Simulation summary

- ZrMg4Ca in P-6m2, hexagonal: PBE formation energy 0.1 eV per atom
- YSbO4 in I4_1/amd, tetragonal: PBEsol formation energy -2.3 eV per atom